First-principles data

- TbOF (space group P4/nmm): DFT-r2SCAN electronic density of states near the Fermi level (within about 0.2 eV) 1.640 states/eV per atom, DOS spin polarization near E<sub>F</sub> -100 %, maximum spin magnetic moment on a single atom 5.903 Bohr magnetons
- MgSi<sub>2</sub> (space group R-3m): LDA (VWN) electronic density of states near the Fermi level (within about 0.2 eV) 0.271 states/eV per atom, average v<sub>F</sub> 8.048 10⁵ m/s
- orthorhombic strontium zirconium oxide (space group Pnma), -1% biaxial strain in the (001) plane: evGW0@r²SCAN calculated lowest direct band-gap energy E<sub>dir</sub> 5.741 eV
- CuAg<sub>2</sub>SnTe<sub>4</sub> (space group I-42m): DFT-PBEsol lowest zone-centre optic mode frequency (negative when imaginary) 43.30 cm-1
- KInS<sub>2</sub> (space group R3m), on the lattice of TlInS2: TPSSh calculated band gap 2.8 eV
- NiSbSe (space group Pmn21): PET-OMat-S (machine-learned potential) heat of formation -0.3 eV/atom
- Cu<sub>3</sub>AsS<sub>4</sub> (space group P-43m), +2% biaxial strain in the (111) plane: PET-MAD-S 1.6 (machine-learned potential) lowest zone-centre optic mode frequency (negative when imaginary) 82.73 cm-1
- Cd2Si2P3Sb (space group C2): DFT-r2SCAN (remark: without LO-TO splitting) highest Γ-point phonon frequency 465 cm-1
- Li<sub>2</sub>NaInCl<sub>6</sub> (space group R3), -1.6% biaxial strain in the (10-10) plane: CAM-B3LYP atomic volume 22 A^3/atom
- barium platinate (space group Cmcm), on the lattice of SrPtO3: DFT-HSE06 calculated band gap 2.6 eV
- Pb<sub>3</sub>Ge<sub>2</sub>Si (space group Imm2), on the lattice of Sn3Ge2Si: DFT-HSE06 electronic density of states near the Fermi level (within about 0.2 eV) 0.052 states/eV per atom
- In3NAsSb (space group P3m1), +1% uniaxial strain along [1-100]: DFT-PBEsol electronic density of states near the Fermi level (within about 0.2 eV) 0.185 states/eV per atom, energy relative to the unstrained structure 0.196 meV per atom, tension-positive uniaxial stress 0.344 GPa
- Mg3Cd (space group Fm-3m): DFT-HSE06 (remark: without LO-TO splitting) highest Γ-point phonon frequency 229 cm-1
- MgAg2GeS4 (space group I-42m): DFT-r2SCAN (remark: without LO-TO splitting) highest Γ-point phonon frequency 371 cm-1
- BaCrSO (space group P2<sub>1</sub>/m): DFT-r2SCAN net magnetization 0.0 μB/atom
- Sc<sub>2</sub>SeS<sub>2</sub> (space group Fdd2): DFT-r2SCAN (remark: doubtful) low-frequency dielectric constant 20